Compound & Symmetry & Case & Method & Result \\
\hline
La3NbO7 (011) surface & C2221, orthorhombic & O-terminated, with O and O beneath & DFT-r2SCAN & surface energy per unit area 0.77 J/m2 \\
geikielite (MgO3Ti) & R-3, rhombohedral & magnesium antisite on the titanium site & r2SCAN with HSE06 band edges & unpaired-electron count n_unp at a net charge of +1 1; unpaired-electron count n_unp at a net charge of 0 0.00; unpaired-electron count n_unp at a net charge of -1 1; unpaired-electron count n_unp at a net charge of -2 0.00 \\
C7H10Al3FNO12P3 & P-1 & P vacancy, site 2i at 0.35 0.83 0.86, in equilibrium with the phases into which the crystal would decompose & r2SCAN+rVV10 with HSE06 band edges & E_form at the VBM (q = +2) 8.27 eV; E_form at the VBM (q = +1) 9.10 eV; E_form at the VBM (q = 0) 11.66 eV; E_form at the VBM (q = -1) 15.23 eV \\
fluorite-type Al2Cu (111) surface & - & Al-terminated, with Cu beneath & DFT-r2SCAN & half the trace of the surface stress tensor (tensile positive) 0.4 N/m \\